| compound | symmetry | case | method | remark | result |
|---|---|---|---|---|---|
| bare Ru(0001) | - | HfI4 adsorbed on a full inhibitor layer of acetylacetone (enol) (bound by Hacac → C5H7O2* + ½ H2; 2.5 per nm²), 1.57 nm² cell | optB88-vdW//r2SCAN+rVV10 | not checked against measurements | energy of molecular adsorption, with negative values meaning bound -0.88 eV |
| AlTi₂C | P6₃/mmc, hexagonal | vacancy-mediated ruthenium diffusion, on Al's site, paired with a vacancy of Al | optB86b-vdW on r2SCAN geometries | the same calculation in r2SCAN missed its lab check; a lower path may be missing | diffusion activation energy at constant vacancy concentration 0.56 eV |
| AlN (wurtzite), Ca content 33.3% and V content 16.7% of cation sites | - | stress-free, one quasi-random Al24Ca16V8N48 cell, single domain | DFT-LDA | not checked against measurements | stiffness tensor element c11 171 GPa; stiffness tensor element c12 73 GPa; stiffness tensor element c13 94 GPa; stiffness tensor element c33 186 GPa; stiffness tensor element c44 38 GPa |
| NH₂⁻ + Sb DEA channel of gaseous Sb(NH₂) | - | - | B2GP-PLYP-D3(BJ)//ωB97X-D3(BJ) | not checked against measurements; a ground state's spin is unsure | minimum energy thermochemically required for the reaction at 0 K 1.68 eV |
| a-In-Zn-O (cation ratio In:Zn = 1:3) | - | Zn atom (bonded to 4 O; 2.66 Å from the defect) at interstitial H (charge +1; as a hydroxyl; nearest metals Zn at 2.3 Å, Zn at 2.4 Å, Zn at 2.5 Å, Zn at 2.6 Å and Zn at 2.7 Å) | r2SCAN meta-GGA | such values missed their lab check; a learned potential made the glass | ⁶⁷Zn quadrupolar coupling constant C_Q 20.4 MHz; EFG asymmetry parameter η 0.30 |
| loss of one Cl atom from adsorbed Ti(NH)Cl to the N/Ti-terminated TiN(100) surface, leaving Ti(NH)* and Cl* | - | - | harmonic transition-state theory on rev-vdW-DF2 | this method missed its lab check on barriers | log10(k_f/s⁻¹) at 200 °C -2.7; log10(k_f/s⁻¹) at 300 °C 0.0; log10(k_f/s⁻¹) at 400 °C 1.9; log10 k_b (s⁻¹ per site, unit coverages) at 300 °C 11.9 |
| Si-Ge bond breaking by HF₂⁻(aq) in SiGe modeled as a Si(GeH₃)(OH)₂-GeH₃ cluster | - | 3 further explicit waters, etchant at 1 mol/L, associative path | PBE0-D3(BJ)/SMD//B3LYP-D4 | this method missed its lab check; the change with temperature is unreliable; ωB97M-V's barriers for Ge and SiGe are far above those from measured etch rates | base-10 logarithm of the per-bond Eyring rate in s⁻¹ at 80 °C and an etchant concentration of 1 mol L⁻¹ 2.9 |
| the gas-phase dissociative ionization e⁻ + SeO → Se⁺ + O + 2 e⁻ | - | - | ωB97M-V//ωB97X-D3(BJ) | not checked against measurements | minimum energy thermochemically required for the reaction at 0 K 13.99 eV |
| AlH(CH₃)₂ + H₂O₂ → Al(CH₃)₂(OOH) + H₂ TS (protolysis, gas phase) | - | singlet path | ωB97X-D3(BJ) | - | d(Al–H) of the breaking bond 1.78 angstrom; Mayer bond order of the breaking Al–H bond 0.54; d(H–O) of the breaking bond 1.21 angstrom; Mayer bond order of the breaking H–O bond 0.43; incipient Al–O bond distance 1.95 angstrom; Mayer bond order (MBO) of the Al–O bond being formed 0.58 |
| InGaZnO₄ (amorphous, low density, 4.75 g/cm³) | - | O atom (neighbours Ga at 1.86 Å (which has 3 O), Zn at 1.95 Å (4 O), In at 2.16 Å (5 O); 2.8 Å from the defect) at an O vacancy holding two H (charge 0; as two H on metals; the missing O was bonded to 2 In, 1 Ga and 1 Zn; nearest metals Zn at 2.0 Å, Ga at 2.4 Å, In at 2.5 Å, In at 2.5 Å and Ga at 3.3 Å) | r2SCAN meta-GGA | such values missed their lab check; a learned potential made the glass; the sign means little, as η is near 1 | oxygen-17 quadrupolar coupling C_Q 2.45 MHz; EFG asymmetry parameter η 1 |
| tetragonal Hf₀.₅Zr₀.₅O₂ (P42/nmc) | - | clamped to the polar phase's (101) plane at +1% biaxial strain, in its own lowest orientation, one quasi-random Hf16Zr16O64 cell | r2SCAN meta-GGA | not checked against measurements | min(a_pc, b_pc, c_pc) 5.076 angstrom; intermediate pseudocubic lattice constant 5.101 angstrom; longest edge of the pseudocubic cell 5.225 angstrom |
| Hf substituting for Zr in free-standing monolayer 1T-ZrSe₂ | - | - | HSE06 hybrid DFT | such sites, shapes and spins missed their lab check | total magnetic moment (spin only) in charge state +2 0.0 μ_B; shortest Hf–Se bond length, charge state +2 2.61 angstrom; Bader charge on Hf (q = +2) 2.12 e; total magnetic moment (spin only) in charge state 0 0.0 μ_B; shortest Hf–Se bond length, charge state 0 2.68 angstrom; Bader charge on Hf (q = 0) 2.14 e |
| elementary step CH₃CH₂OH* + F* ⟶ CH₃CH₂O* + HF* on F-precovered Ir(111) at 11.6 F per nm² | - | 1.03 nm² cell | harmonic transition-state theory on RPBE//rev-vdW-DF2 | only an estimate, as no saddle converged; may be too fast, as any rise to the separated fragments isn't counted | log10(k_f/s⁻¹) at 200 °C, per site at unit coverages 11.1; log10(k_f/s⁻¹) at 300 °C, per site at unit coverages 11.5; log10(k_f/s⁻¹) at 400 °C, per site at unit coverages 11.8 |
| fluorinated w-ZnO(101̄0) (11.9 F/nm²) | - | reaction Zn* + 2 F* + Si(CH3)3(OCH3)(g) → Zn vacancy + ZnF(OCH3)(g) + SiF(CH3)3(g) at a top Zn atom (originally bonded to 4 F and 1 O), 1.34 nm² cell | ωB97M-V//r2SCAN+rVV10 | r2SCAN+rVV10 missed its lab check on which materials etch; the surface is metastable, as it has a lower form | overall reaction energy, normalized per atom removed 2.55 eV |
| cleavage by OH⁻ in water of the Si–N bond of a corner SiF-NH unit in the silicon nitride cage cluster Si₄(NH)₆ with its remaining corners capped by H | - | 3 further explicit waters, etchant at 1 mol/L, associative path | LC-ωPBE-D3(BJ)/SMD//B3LYP-D4 | this method missed its lab check; ωB97M-V's Si-N barriers are far below those from measured etch rates | largest free energy barrier at 25 °C measured from the reactants or any preceding minimum 56.3 kJ/mol; base-10 logarithm of the per-bond Eyring rate in s⁻¹ at 25 °C and an etchant concentration of 1 mol L⁻¹ 2.9 |
| the gas-phase reaction TaCl5 + H2S → TaCl4(SH) + HCl | - | - | ωB97M(2)//PBE0-D3(BJ) | not checked against measurements | reaction enthalpy ΔH_r at T = 298 K 21.9 kJ/mol |
| bare Cu(111) | - | pentakis(dimethylamido)tantalum adsorbed on a full inhibitor layer of acetic acid (bound by AcOH → C2H3O2* + ½ H2; 6.7 per nm²), less one molecule per cell,, 1.48 nm² cell | rev-vdW-DF2//r2SCAN+rVV10 | not checked against measurements | energy of molecular adsorption, with negative values meaning bound -0.65 eV |
| ordered In₀.₇₅Al₀.₂₅As | P4̄3m, cubic | Sb_In, an ordered alloy | DD-RSH-CAM | - | d_min(Sb–As), q = +2 2.62 angstrom; distance of the Sb atom from the lattice site, charge +2 0.01 angstrom; d_min(Sb–As), q = 0 2.75 angstrom; distance of the Sb atom from the lattice site, charge 0 0.01 angstrom |
| clean (110) surface of RuAl | - | O atom (bonded to C, and to Al and Ru of the surface) of intact adsorbed HCOOH, coverage 1.00 per nm² | RPBE ΔSCF on r2SCAN+rVV10 geometries | not checked against measurements; at best metastable, as a reacted form is lower | ΔBE(O 1s) vs. O bonded to C in HCOOH(g) (adsorbate-free surface work function Φ added) -2.83 eV |
| Ta | Im3̄m, cubic | in hydrostatic tension | DFT (PBEsol) | past the first instability in r2SCAN | stress under hydrostatic tension at 8% mean linear strain 30.9 GPa; stress under hydrostatic tension at 10% mean linear strain 34.3 GPa; stress under hydrostatic tension at 12% mean linear strain 36.5 GPa; stress under hydrostatic tension at 14% mean linear strain 37.9 GPa; stress under hydrostatic tension at 16% mean linear strain 38.5 GPa; stress under hydrostatic tension at 18% mean linear strain 38.5 GPa |
| H-capped Si(100)-(2×1) dimer surface, one H per dimer atom, after I substitution of 3.4 H per square nanometre | - | removal of one surface atom as SiI2(g), 1.18 nm² cell | rev-vdW-DF2//r2SCAN+rVV10 | not checked against measurements; an upper bound | E_rem, lowest value among the sites found, any ligands sourced from the surface 5.68 eV |
| a Ga dangling bond (backed by two As and one O) near the interface of Al2O3 on cation-terminated In0.5Ga0.5As(001) | - | 0.5 Å into the In0.5Ga0.5As from interface 1, the upper cation-terminated (001) face of In0.5Ga0.5As against Al2O3, total charge +1, reaction: Ga-H + H in a bond of the channel → bare Ga + H2 | HISS | one path at one site in one model; the bonds that change differ from those named; not checked against measurements | energy of the transition structure minus the summed energies of a lone neutral dangling bond, a gas-phase H₂ molecule and a hole at the In₀.₅Ga₀.₅As VB maximum 0.16 eV |
| gaseous InH | - | name: indium monohydride | ωB97M-V without VV10//ωB97X-D3(BJ) | - | μ 0.79 D |
| CHCHO(ads) → HCO(ads) + CH(ads) on Ni(111) | - | - | optB88-vdW//rev-vdW-DF2 | the same calculation in rev-vdW-DF2 missed its lab check | E_a from the adsorbed reactant 0.82 eV |
| cleavage of adsorbed TaNBr₃ into adsorbed TaBr₃ and one N adatom on the N-terminated (101̄1) face of epsilon-TaN | - | - | harmonic transition-state theory on RPBE//rev-vdW-DF2 | the saddle has no imaginary mode on a rigid slab; the barrier may be too low, as DFT didn't follow the whole path | log10(k_f/s⁻¹) at 200 °C -5.7; log10(k_f/s⁻¹) at 300 °C -2.5; log10(k_f/s⁻¹) at 400 °C -0.2; log10 k_b (s⁻¹ per site, unit coverages) at 300 °C 7.4 |
| a shorted capacitor of polar (Pca21) Hf0.5Zr0.5O2 (001) between W(110) electrodes | - | 8 cation planes thick, ordered alloy, bcc W strained to fit the film, abrupt single-domain model, polarization counted from cubic fluorite, with Al in place of all the outermost cations and 1/2 O removed for each outermost cation at its top interface, polarized away from the top interface, at the interface that the polarization points toward | r2SCAN+rVV10 | not checked against measurements | O(film)–W(electrode) contacts per unit interface area 8.8 per nm²; closest O(film)···W(electrode) contact 2.01 angstrom; average O(film)–W(electrode) contact distance 2.08 angstrom; Zr(film)–W(electrode) contacts per unit interface area 15.1 per nm²; closest Zr(film)···W(electrode) contact 2.84 angstrom; average Zr(film)–W(electrode) contact distance 3.28 angstrom |
| ZrCl₄ adsorbed at the bare (111) facet of Cu₂O | - | coverage 0.81 per nm², intact | r2SCAN+rVV10 | partly dissociated, with a bond stretched by over 18%; the gap nearly closes, so it's sensitive to the cell and method; a bond of the surface opens | dispersion component of the adsorption energy from the nonlocal correlation functional -0.64 eV; adsorption-induced change in zero-point energy 0.04 eV; ω_max of the adsorbate (harmonic) 411 cm-1 |
| aqueous Zn(OH)(H2O)2-OGa(OH)2(H2O) | - | before any attack on the bond shown by the dash, its lowest tautomer has a proton moved | B3LYP-D4/C-PCM | - | Zn–O_LG distance (LG: leaving group) 2.011 angstrom |
| the reaction SiCl3F* → SiCl2F* + Cl* on Co/Si-terminated CoSi(100) | - | - | rev-vdW-DF2 | this method missed its lab check; DFT didn't follow the whole path | E_a from the adsorbed reactant 0.31 eV; apparent activation energy relative to the gas-phase reactant -0.28 eV |
| a-In-Ga-O (cation ratio In:Ga = 1:1) | - | Ga atom (bonded to 5 O at 1.87 to 2.00 Å), defect-free, quenched sample 2 | r2SCAN with semicore states | such values missed their lab check; a learned potential made the glass | ⁷¹Ga quadrupole coupling C_Q (eQV_zz/h) 32.8 MHz |
| TaH₄⁻ formation by electron attachment to gas-phase TaH₅ with loss of a neutral hydrogen atom | - | - | CCSD(T)//ωB97X-D3(BJ) | not checked against measurements | minimum energy thermochemically required for the reaction at 0 K 1.40 eV |
| H_i in a-In-Ga-Zn-O (In:Ga:Zn = 1:4:1) | - | - | DD-PBE0 | a learned potential made the glass; not checked against measurements | inter-sample SD of the (+1/-1) defect transition level from each charge state's minimum-energy site (non-hydride configurations excluded at q = -1) 0.20 eV |